First-principles data

| Compound | Symmetry | System | Method | Remark | Result |
|---|---|---|---|---|---|
| Al(CH₃)₂ClI* on Al-terminated D0₂₃ (tI16) ZrAl₃(110) | - | - | RPBE//rev-vdW-DF2 | the same calculation in rev-vdW-DF2 missed its lab check | formation energy w.r.t. Al(s) + CH₄(g) + HCl(g) + HI(g) + H₂(g) -1.65 eV |
| Ga-Zn-O in the amorphous phase (Ga:Zn at. ratio 5:1) | - | O atom (bonded to 2 Ga and 1 Zn at 1.81 to 1.99 Å), defect-free, quenched sample 6 | r2SCAN meta-GGA | such values missed their lab check; a learned potential made the glass; the sign means little, as η is near 1 | C_Q(¹⁷O) -4.71 MHz; η_Q 0.92 |
| ferroelectric orthorhombic HfO₂ | - | Si_{Hf}-La_{Hf} associate, charge 0, spin 1/2, about C1 symmetry, nucleus: O with 1 O at 2.09 Å and 3 Hf at 2.14 to 2.23 Å, with the most spin | PBEsol on HSE06 geometries | a lower, rearranged state exists; the electron may be partly the host's own | isotropic part of the ¹⁷O hyperfine tensor -47.7 MHz; ¹⁷O anisotropic hfi parameter (A∥ − a)/2 -81.1 MHz; ¹⁷O NQCC -7.89 MHz; spin density integrated over the atom's Voronoi cell 0.519 electrons |
| clean Si-Co-Si trilayer-terminated CoSi₂(111) | - | O atom (bonded to H and C, and to Si of the surface) of intact adsorbed tBuOH, coverage 0.91 per nm² | r2SCAN+rVV10 | - | interatomic distance between bonded O and H atoms 0.98 angstrom; interatomic distance between bonded O and C atoms 1.52 angstrom; O(adsorbate)-Si(surface) bond distance 1.88 angstrom; height relative to the topmost heavy atom of the surface before adsorption 1.7 angstrom |
| low-cristobalite SiO₂(101) (single-silanol coverage: 4.9 nm⁻²) | - | band of the antisymmetric Mo-Cl stretch of Cl bonded to Mo (the higher in wavenumber of 2 such; one mode per cell) at the reacting site before the step O-MoCl4* + AlMe3 → O-MoMeCl3* + AlMe2Cl (earlier: MoCl5 binds at O-H and loses Cl as HCl), 1.6 nm² cell | r2SCAN+rVV10 | - | average bond length for the stretching mode 2.246 angstrom; Cartesian interatomic force constant along the bond 14.7 eV/Å² |
| sinoite (Si₂N₂O) | - | Pdᵢ, in the lowest form on its migration path | HSE06 hybrid DFT | a rival form or path lies close; not checked against measurements | defect relaxation volume in charge state +1 at E_F = E_VBM 0.8 Å³; relaxation volume for q = +1, E_F at the CBM 10.1 Å³ |
| RuTi | Pm-3m | Mg migration by the vacancy mechanism, on Ru's site, paired with a vacancy of Ru | r2SCAN meta-GGA | this method missed its lab check; an upper bound | Q at fixed vacancy concentration 4.23 eV |
| protonolysis reaction BCl₃(g) + PH₃(g) → BCl₂PH₂(g) + HCl(g) | - | - | r2SCAN-D4//ωB97X-D3(BJ) | the same calculation in ωB97M-V missed its lab check on activation energies | ΔH‡(298 K) relative to separated reactants on the singlet surface 110.1 kJ mol⁻¹ |